Simulation summary

r2SCAN run on LuAlO3 [Pnma], (001) surface, 10.2 Å film finished: ionization energy = 6.40 eV
HSE12 run on Sn2PtS6, free-standing 2D crystal finished: ionization energy = 7.21 eV
HSE06 run on CaZnO2(10-10) surface [P3_121, No. 152], 11.0 Å film finished: ionization energy = 5.72 eV
LDA run on CdZn2Te3(100) surface [Cmc2_1, No. 36], 19.7 Å film finished: ionization energy = 5.43 eV
r2SCAN run on MgZn2S2Te [Imm2], (100) surface, 6.0 Å film finished: ionization energy = 5.39 eV
r2SCAN run on SiSn(100) surface [C2, No. 5], 8.5 Å film, hydrogen-capped finished: ionization energy = 5.11 eV
r2SCAN run on CuMoO4-III [P-1], (001) surface, 5.8 Å film (remark: not the ground state) finished: ionization energy = 7.04 eV
mBEEF run on Sr3AsSb(100) surface [Pmmn, No. 59], 7.1 Å film finished: ionization energy = 4.02 eV
r2SCAN run on FeIn2S4(101) surface [I-42m, No. 121], 14.8 Å film finished: ionization energy = 5.19 eV
HISS+SOC run on MgCdSe2(010) surface [Cm, No. 8], 8.5 Å film finished: ionization energy = 6.86 eV
HSE12 run on Pb5S4Se(001) surface [I4/m, No. 87], 11.9 Å film finished: ionization energy = 5.12 eV
vdW-DF3-opt2 run on Ca3HfZr2N6 [C2/m], (100) surface, 14.1 Å film finished: ionization energy = 3.60 eV
r2SCAN+D3(BJ)+SOC run on RaGa2Br6 [R3, No. 146], free-standing 2D crystal, 4 layers (remark: doubtful) finished: ionization energy = 6.99 eV
HSEsol run on BaAuSbTe3(010) surface [P2_1/m, No. 11], 8.9 Å film finished: ionization energy = 4.79 eV
PBEsol run on Cu2ZnSiS3Te(010) surface [Cm, No. 8], 3.8 Å film finished: ionization energy = 5.49 eV
PBEsol run on In3GaAl2N6 [C2], (100) surface, 5.0 Å film finished: ionization energy = 5.12 eV